First-principles data

We ran r²SCAN+U on PuBaBr₆ (R3̄) and found that its depth of the opposite-spin VBM below the overall VBM is 0.13 eV and its opposite-spin conduction band edge above the CBM is 1.21 eV.